crystal	symmetry	method	result
rhombohedral Cs₂LiNp₃O₁₂	#166	r²SCAN	CBM effective mass 42.00 m₀
monoclinic Ga₂Y₂Zn₃	#12	r²SCAN	number of electrons in occupied 4p states per Ga atom 2.9; centre of gravity of the occupied Ga 4p states with respect to the Fermi energy -2.52 eV
trigonal cadmium fluorosulfate	#147	r2SCAN+rVV10	mean Cd Bader volume 14.0 Å3; mean S Bader volume 3.7 Å3; mean O Bader volume 16.3 Å3; mean F Bader volume 15.1 Å3
tetragonal Al₁₆Co₃Hf₄	#123	r²SCAN	density of electronic states at εF 0.32 per eV per atom